First-principles data

[G0W0@r2SCAN (with r2SCAN's spin-orbit coupling added)] NaLa(O2)2 (I41/amd): calculated least direct gap by G0W0 with spin-orbit coupling = 6.01 eV, calculated excess of the least direct gap over the band gap by G0W0 with spin-orbit coupling = 0.02 eV
[G0W0@r2SCAN (with r2SCAN's spin-orbit coupling added)] orthorhombic As2S3 (Pmn2_1): calculated least direct gap by G0W0 with spin-orbit coupling = 3.34 eV, calculated excess of the least direct gap over the band gap by G0W0 with spin-orbit coupling = 0.12 eV
[G0W0@r2SCAN (with r2SCAN's spin-orbit coupling added)] tetragonal Lu2Be2SiO7 (P-42_1m): calculated least direct gap by G0W0 with spin-orbit coupling = 7.75 eV, calculated excess of the least direct gap over the band gap by G0W0 with spin-orbit coupling = 0.10 eV
[G0W0@r2SCAN (with r2SCAN's spin-orbit coupling added)] orthorhombic Cs2MgTiO4 (Pca2_1): calculated least direct gap by G0W0 with spin-orbit coupling = 6.82 eV, calculated excess of the least direct gap over the band gap by G0W0 with spin-orbit coupling = 0.04 eV
[G0W0@r2SCAN (with r2SCAN's spin-orbit coupling added)] monoclinic GaAl3Te6 (P2_1): calculated least direct gap by G0W0 with spin-orbit coupling = 2.68 eV, calculated excess of the least direct gap over the band gap by G0W0 with spin-orbit coupling = 0.38 eV
[G0W0@r2SCAN (with r2SCAN's spin-orbit coupling added)] tetragonal MgHgTe2 (I-42d): calculated least direct gap by G0W0 with spin-orbit coupling = 1.68 eV, calculated excess of the least direct gap over the band gap by G0W0 with spin-orbit coupling = 0.00 eV
[G0W0@r2SCAN] orthorhombic AlSi4C4N (Cmc2_1): calculated least direct gap by G0W0 with spin-orbit coupling = 4.39 eV, calculated excess of the least direct gap over the band gap by G0W0 with spin-orbit coupling = 0.56 eV
[G0W0@r2SCAN (with r2SCAN's spin-orbit coupling added)] monoclinic HfZr3Sn4O12 (Pc): calculated least direct gap by G0W0 with spin-orbit coupling = 2.57 eV, calculated excess of the least direct gap over the band gap by G0W0 with spin-orbit coupling = 0.00 eV
[G0W0@r2SCAN (with r2SCAN's spin-orbit coupling added)] tetragonal B2AsP (I-42d): calculated least direct gap by G0W0 with spin-orbit coupling = 2.21 eV, calculated excess of the least direct gap over the band gap by G0W0 with spin-orbit coupling = 0.20 eV
[G0W0@r2SCAN] monoclinic Ti(NO3)4 (P2_1/c): calculated least direct gap by G0W0 with spin-orbit coupling = 6.11 eV, calculated excess of the least direct gap over the band gap by G0W0 with spin-orbit coupling = 0.02 eV
[G0W0@r2SCAN (with r2SCAN's spin-orbit coupling added)] tetragonal CdBeS2 (I-42d): calculated least direct gap by G0W0 with spin-orbit coupling = 3.96 eV, calculated excess of the least direct gap over the band gap by G0W0 with spin-orbit coupling = 0.00 eV
[G0W0@r2SCAN (with r2SCAN's spin-orbit coupling added)] monoclinic BiSe2 (C2/m): calculated least direct gap by G0W0 with spin-orbit coupling = 0.98 eV, calculated excess of the least direct gap over the band gap by G0W0 with spin-orbit coupling = 0.19 eV
[G0W0@r2SCAN (with r2SCAN's spin-orbit coupling added)] tetragonal Be2GeSiN4 (I-4): calculated least direct gap by G0W0 with spin-orbit coupling = 5.50 eV, calculated excess of the least direct gap over the band gap by G0W0 with spin-orbit coupling = 0.11 eV
[G0W0@r2SCAN (with r2SCAN's spin-orbit coupling added)] trigonal InAs5O9 (P-3): calculated least direct gap by G0W0 with spin-orbit coupling = 4.72 eV, calculated excess of the least direct gap over the band gap by G0W0 with spin-orbit coupling = 0.00 eV
[G0W0@r2SCAN (with r2SCAN's spin-orbit coupling added)] tetragonal Ag2HgSiS4 (I-42m): calculated least direct gap by G0W0 with spin-orbit coupling = 1.72 eV, calculated excess of the least direct gap over the band gap by G0W0 with spin-orbit coupling = 0.15 eV
[G0W0@r2SCAN (with r2SCAN's spin-orbit coupling added)] hexagonal Cd(SH)Cl (P6_3mc): calculated least direct gap by G0W0 with spin-orbit coupling = 4.35 eV, calculated excess of the least direct gap over the band gap by G0W0 with spin-orbit coupling = 0.00 eV